## gaseous ZrH4, name: zirconium tetrahydride
binary-encounter-Bethe (BEB) theory on G0W0 levels//ωB97X-D3(BJ) results
remark: not checked against measurements
ionization rate constant Kiz for Maxwellian electrons at Te = 2 eV: 2.6e-16 m³/s
ionization rate constant Kiz for Maxwellian electrons at Te = 3 eV: 2.2e-15 m³/s
ionization rate constant Kiz for Maxwellian electrons at Te = 5 eV: 1.4e-14 m³/s
ionization rate constant Kiz for Maxwellian electrons at Te = 10 eV: 6.2e-14 m³/s

## tetragonal SrTiO3 (I4/mcm), Cr on Ti's site, charge +1, spin 1/2, about C1 symmetry, nucleus: O with 1 Ti at 1.83 Å, 1 Cr at 2.11 Å and 3 Sr at 2.67 to 2.78 Å, 2.11 Å from the atom with the most spin
HSE06 hybrid DFT results
remark: some of the distortion may be the host's own
isotropic hyperfine parameter a for ¹⁷O: -1.47 MHz
¹⁷O anisotropic HFCC A_aniso (A∥ = A_iso + 2A_aniso): -1.75 MHz
¹⁷O nuclear quadrupole coupling e²Qq/h: -1.95 MHz
EFG asymmetry (Vxx − Vyy)/Vzz: 0.13
site spin magnetisation (Voronoi-cell integration): 0.008 electrons
p contribution to the site's PAW-sphere spin magnetisation: 0.002 electrons

## amorphous SiO2 surface model (OH coverage = 4.1 nm⁻²), band of the C-C stretch of CH bonded to two C (mixed with the bend of CH bonded to two C; the 3rd highest in wavenumber of 4 such; one mode per cell) at the reacting site after the step O-H* + SiPh(OMe)3 → O-SiPh(OMe)2* + MeOH, cell area 1.5 nm²
DFT (PBEsol) results
remark: not checked against measurements; one small patch, and a learned potential made the glass; the product may have lower forms
infrared band strength per cell for out-of-plane polarisation: 0.3 km/mol

## perovskite (SrZrO3)_8 cell with N occupying 2 of the O positions and 1 more left vacant, lowest-energy configuration found, zero stress, space group P1, pseudocubic axes a ≤ b ≤ c, single-domain response at 0 K and constant strain
DFT-LDA results
remark: not checked against measurements; the cell is polar, so this may be a frozen ferroelectric's response
large-signal εr (E ∥ b, ±1 MV/cm): 34.0
polarization change ΔP along b under a field of 1 MV/cm applied in the stiffer sense: 2.91 μC cm⁻²
b-axis energy storage density (ESD) at 1 MV/cm in the stiffer sense: 1.45 J/cm³
b-axis polarization induced by a 1 MV/cm field of the softer polarity: 2.94 μC cm⁻²
stored energy density U under an electric field of 1 MV/cm in the more polarizable sense along b: 1.47 J/cm³

## Si-I, complex formed by a substitutional Au dopant and the Mn interstitial, charge -1, spin 5/2, about C3v symmetry, nucleus: Si with 3 Si at 2.33 to 2.39 Å, 1 Au at 2.43 Å and 1 Mn at 2.76 Å, 2.76 Å from the atom with the most spin, mean of 3 alike
r2SCAN on HSE06 geometries results
remark: sensitive to the k-mesh
site spin magnetisation (Voronoi-cell integration): 0.068 electrons

## pre-reactive complex for gas-phase ligand exchange between SnHCl3 and BH3 to form SnH2Cl2 and BH2Cl, spin singlet
PW6B95-D3(BJ)//ωB97X-D3(BJ) results
remark: not checked against measurements
H(298 K) − ΣH(free reactants, 298 K): -52.6 kJ/mol

## HfSiO4/Si(001), Hf atom (bonded to 4 O at 1.92 to 2.27 Å and 1 Si at 2.81 Å; 2.0 Å from the defect's centre; 1.6 Å into the amorphous HfSiO4 from the interface) at an O vacancy (charge 0; 2.8 Å into the amorphous HfSiO4 from the interface) in a stack
r2SCAN ΔSCF on HSE06 geometries results
remark: atoms' shifts narrowly missed their lab check; one small model of the interface; includes a wider rearrangement of the stack; atoms move off their sites; the frozen core made Hf's shifts 21% too large in test molecules
ΔEB(Hf 4f) referenced to the average line position inside the a-HfSiO4 layer without the defect: -1.03 eV

## the reaction Rh(EtCp)(cod)* → Rh(cod)* + (EtCp)* on Rh(111) precovered with 10.2 H per nm², 1.57 nm² cell, cod: 1,5-cyclooctadiene
harmonic transition-state theory on r2SCAN+rVV10//rev-vdW-DF2 results
remark: the same calculation in rev-vdW-DF2 missed its lab check on clean surfaces' barriers; the path may rise further; only an estimate, as no saddle converged; the slab's lower magnetic state isn't used; may be too fast, as any rise to the separated fragments isn't counted
log10 of the forward rate coefficient in s⁻¹ at 200 °C: 8.3
log10 of the forward rate coefficient in s⁻¹ at 300 °C: 9.0
log10 of the forward rate coefficient in s⁻¹ at 400 °C: 9.5

## 4H-SiC, Ag at the Si position, polytype 4H, Si h-site, defect charge -1, spin 2S = 2, no carrier-phonon scattering, N_def = 1×10²⁰ cm⁻³
PBEsol (partly with r2SCAN force constants) + T-matrix and Boltzmann transport results
remark: the same calculation in r2SCAN missed its lab check on dopants that give free carriers; the defect's scattering is probably a little low; leaves out scattering by the defect's spin or reorientation; rough, as its electronic state depends on the k-points; the force constants are rough; sensitive to a small gap between the defect's levels
mean defect-induced phonon scattering rate at 2 THz: 3.7 ns⁻¹
mean defect-induced phonon scattering rate at 3 THz: 300 ns⁻¹
mean defect-induced phonon scattering rate at 4 THz: 300 ns⁻¹
mean defect-induced phonon scattering rate at 6 THz: 200 ns⁻¹
mean defect-induced phonon scattering rate at 8 THz: 170 ns⁻¹
mean defect-induced phonon scattering rate at 12 THz: 170 ns⁻¹

## monoclinic HfO2 (P21/c), Al on Hf's site next to interstitial Cu, charge +3, spin 1/2, about C1 symmetry, nucleus: Al with 6 O at 1.85 to 2.18 Å and 1 Cu at 2.53 Å, part of the defect, 2.96 Å from the atom with the most spin
HSE06 hybrid DFT results
remark: the isotropic part lacks core polarization
smallest-magnitude principal value of the ²⁷Al hyperfine tensor: 0.14 MHz
intermediate-magnitude principal component of A(²⁷Al): -1.39 MHz
largest-magnitude principal value of the ²⁷Al hyperfine tensor: -1.61 MHz

## hydrolysis of the B-O bond in B(OH)2-OSi(OH)3 (a borosilicate glass cluster model) by water in aqueous solution, 4 additional explicit water molecules, pure water, associative pathway, not the lowest one found
PBE0-D3(BJ)/SMD//B3LYP-D4 results
remark: this method missed its lab check
Gibbs free energy of activation ΔG‡ at 25 °C for the greatest climb from the reactants or any previously reached minimum: 53.0 kJ/mol

## layer of N adatoms on Al-terminated Al3Ti(110), 10.0 N/nm²
rev-vdW-DF2 results
remark: this method missed its lab check on pure metals; the layer reconstructs the surface, and other reconstructions may be lower; metastable, as a structure with a displaced host atom lies over 1 eV lower
mean adsorption energy per N atom, N taken from gaseous NH3 minus 3/2 H2, negative if exothermic: -0.40 eV

## gaseous Si(NH2)(NMe2)3, name: aminotris(dimethylamino)silane
binary-encounter-Bethe (BEB) theory on G0W0 levels//ωB97X-D3(BJ) results
remark: not checked against measurements
total cross section for ionization by electron impact at 70 eV: 32.4 Å²
total cross section for ionization by electron impact at 100 eV: 31.4 Å²
total cross section for ionization by electron impact at 200 eV: 24.8 Å²
total cross section for ionization by electron impact at 500 eV: 14.4 Å²
total cross section for ionization by electron impact at 1000 eV: 8.73 Å²

## clean C54 TiSi2(001) surface, S atom (bonded to 2 Si and 2 Ti of the surface) of adsorbed atomic S, θ = 0.64 nm⁻²
r2SCAN+rVV10 results
remark: the thin slab distorts; the surface is metastable, as it has a lower form
shortest adsorbate–surface S–Si distance: 2.23 Å
longest adsorbate–surface S–Si bond: 2.24 Å
shortest adsorbate–surface S–Ti distance: 2.73 Å
longest adsorbate–surface S–Ti bond: 2.75 Å
height above the topmost non-hydrogen atom of the adsorbate-free surface: 1.3 Å

## bare Mo(110) slab, C atom (bonded to 3 H and N; one of 6 alike) of intact adsorbed Al(NMe2)3, θ = 0.89 nm⁻²
PBEsol ΔSCF on r2SCAN+rVV10 geometries results
remark: its lab check passed, but had no case like this
C 1s binding energy (referenced to the Fermi level, calibrated to one measured line): 285.56 eV

## beta-Ga2O3, complex formed by Li at the Ga position and Sn at the Ga position, S = 1/2 center of charge 0 and roughly C1 symmetry, on one Ga site coordinated by 6 O at 2.00 Å on average and another by 6 O at 2.00 Å on average
HSE06 hybrid DFT results
total spin population on the Ga atoms: -0.01 electrons
total spin population on the Li atoms: 0.00 electrons
total spin population on the O atoms: 1.01 electrons
total spin population on the Sn atoms: 0.00 electrons

## Ta on Hf's site near the interface of monoclinic HfO2(001) on amorphous SiO2, 1.0 Å into the monoclinic HfO2 from interface 2, at a site bonded to 7 O, Fermi level at the VBM of monoclinic HfO2, against bcc Ta and hcp Hf
r2SCAN meta-GGA results
remark: one site in one model; not checked against measurements
formation energy of the +1 charge state: -0.65 eV
formation energy of the 0 charge state: 3.47 eV
formation energy of the -1 charge state: 8.27 eV

## wurtzite AlN (P6_3mc), complex formed by Li at the Al position and a N monovacancy, charge +2, spin 1/2, about Cs symmetry, nucleus: Al with 4 N at 1.89 to 1.90 Å, 2.87 Å from the atom with the most spin
r2SCAN on HSE06 geometries results
²⁷Al quadrupolar coupling constant: 1.36 MHz
site spin magnetisation (Voronoi-cell integration): -0.004 electrons

## gaseous Si(SiH3)F2, name: difluoro(silyl)silicon
binary-encounter-Bethe (BEB) theory on G0W0 levels//ωB97X-D3(BJ) results
remark: not checked against measurements
total cross section for ionization by electron impact at 10 eV: 0.124 Å²
total cross section for ionization by electron impact at 12 eV: 0.333 Å²
total cross section for ionization by electron impact at 15 eV: 1.12 Å²
total cross section for ionization by electron impact at 20 eV: 3.09 Å²
total cross section for ionization by electron impact at 30 eV: 6.23 Å²
total cross section for ionization by electron impact at 50 eV: 8.71 Å²

## sub-surface interstitial oxygen below tetragonal MoSi2(110) with Mo/Si termination, most favorable subsurface site in the 2.15–4.3 Å depth range for the most weakly adsorbed atom at a coverage of 5.6 O atoms per nm² (3 per supercell), the rest left on the surface
rev-vdW-DF2 results
remark: this method missed its lab check on pure metals
relative energy (on-surface oxygen taken as zero): 3.60 eV

## (Mg, Nb) co-doped CaTiO3 perovskite (1 Mg and 2 Nb on Ti sites per 8 f.u.), most stable configuration found, fully relaxed, P1 symmetry, pseudocubic a ≤ b ≤ c
r2SCAN+rVV10 results
remark: not checked against measurements
a-axis lattice constant: 3.830 Å
b: 3.841 Å
lattice parameter c: 3.858 Å
formula unit volume Vfu: 56.73 Å3
mean metal–anion–metal bridging angle between octahedra: 152.4 °
largest cell-angle deviation Δθ_max from 90°: 1.3 °

## isolated Al2O3(010) slab of 10 cation layers built from the θ phase (C2/m), 6 adsorbed H2O per face per 64 Å² surface unit cell, indices based on a 11.8 × 2.9 × 5.6 Å unit cell
r2SCAN+rVV10 results
remark: not checked against measurements
surface stress σs parallel to the 5.61 Å side of the cell (+ tensile, − compressive): -0.74 N/m
in-plane surface stress normal to the 5.61 Å lattice vector (positive = tensile): -0.82 N/m
magnitude of the shear component of the surface stress along the 5.61 Å axis: 0.36 N/m

## H_i in a-In-Sn-O (In:Sn = 1:1), averaged over sites
HISS results
remark: a learned potential made the glass; not checked against measurements; some of its traps are shallow in r2SCAN, and may ionise in a larger cell
(+/−) CTL below the CBM: -0.63 eV
E_CBM − ε(+1/-1), with any energy-lowering hop made in each charge state: -0.65 eV

## a bilayer of GaSe-type GaInS2 (S-In-Ga-S from the bottom) on ZrS2 sliding from AbC AccA to AbC BaaB stacking, sites lettered from the bottom, anions in capitals, strained to a common lattice
DFT-LDA results
remark: not checked against measurements
lattice parameter: 3.634 Å
change in the electrostatic potential rise from the vacuum below to the vacuum above: -64.5 mV
switchable 2D sheet polarization (half the size of the change in dipole per area normal to the plane): 0.286 pC/m
sliding barrier out of AbC AccA stacking: 24.61 meV per unit cell
sliding barrier per area out of AbC AccA stacking: 2.152 meV/Å^2
ΔEs per unit cell, starting from AbC BaaB stacking: 3.50 meV per unit cell

## zinc-blende GaP, Rh at the Ga position, net magnetization 1 μB (q = +1), 0 μB (q = 0)
HSE06 hybrid DFT results
remark: the spin is unsure; a lower electronic state was found; the carrier changes its orbital on the way; such barriers missed their lab check, and real ones can be far lower
Marcus activation energy for hole capture by the defect in charge state 0: 0.04 eV

## short-circuited Mo(110)/HfO2(001)/Mo(110) capacitor with a polar Pca2_1 film, 8 cation planes thick, bcc Mo strained to fit the film, abrupt single-domain model, polarization counted from cubic fluorite, with 1/2 O added and 1/2 H added for each outermost cation at its top interface, polarized toward the top interface, planes counted from the interface that the polarization points away from
r2SCAN+rVV10 results
remark: not checked against measurements
mean QTAIM charge of the cations in cation plane 7: 2.65 e
mean QTAIM charge of the cations in cation plane 8: 2.50 e

## wurtzite GaN (P6_3mc), complex formed by In at the Ga position and a Ga monovacancy, charge -2, spin 1/2, about Cs symmetry, nucleus: Ga with 4 N at 1.85 to 1.99 Å, 3.84 Å from the atom with the most spin, mean of 2 alike
PBEsol on HSE06 geometries results
⁶⁹Ga quadrupolar coupling constant CQ: -28.5 MHz
site spin magnetisation (Voronoi-cell integration): -0.001 electrons

## single O vacancy near where noncrystalline Al2O3 meets the (001) face of SnO, a-Al2O3, distance to interface 2: 2.6 Å, site coordination: 3 Al, EF = E_VBM(SnO), reference: O2 molecule
r2SCAN+rVV10 results
remark: one site in one model; a lower structure may be missing; not checked against measurements
formation energy of the +2 charge state: 6.51 eV

## In-Ga-Zn oxide (amorphous, 2:1:3 metal atomic ratio), In atom (bonded to 6 O; 3.91 Å from the defect) at an O vacancy holding one H (charge +1; as H on metal; the missing O was bonded to 2 In, 1 Ga and 1 Zn; nearest metals Ga at 1.7 Å, In at 2.2 Å, In at 2.5 Å, Zn at 2.5 Å and Ga at 3.2 Å)
r2SCAN meta-GGA results
remark: such values missed their lab check, which had only other elements; a learned potential made the glass; the sign means little, as η is near 1
QCC C_Q for In-115: -155 MHz
electric-field-gradient (EFG) asymmetry η: 0.93

## bare AlAs(110) surface, reaction Ga(C2H5)3(g) → Ga(C2H5)2* + C2H5* (dissociative adsorption; Ga(C2H5)2 goes to the As atom and C2H5 to the Al atom) at two bonded surface atoms (bare Al and bare As), 1.36 nm² surface cell
ωB97M-V//r2SCAN+rVV10 results
remark: not checked against measurements
adsorption energy before reaction (negative if bound): -1.57 eV
reaction energy ΔE, separated reactants → product: -2.01 eV

## AlSb (F-43m), oxygen on the antimony sublattice at the Sb-core 30° Shockley partial dislocation, Burgers vector 1/6⟨112⟩, line along ⟨110⟩, glide plane (111), core structure: glide set, with its core atoms paired along the line, one defect per 17.5 Å of line
r2SCAN meta-GGA results
remark: this method missed its lab check in Si; includes the potential of a charged line, which depends on the cell
dislocation binding energy of the defect with charge -1, positive if attractive: 1.95 eV

## clean (100) surface of germanium with p(2×2) ordering of buckled dimers, N atom (bonded to 2 C and Si, and to Ge of the surface; one of 2 alike) of intact adsorbed SiH(NMe2)3, θ = 0.78 nm⁻²
HSE06 ΔSCF on r2SCAN+rVV10 geometries results
remark: its lab check passed, but had no case like this
binding energy Eb of the nitrogen 1s level with respect to the vacuum level of the surface without adsorbates (calibrated to one measured line): 405.12 eV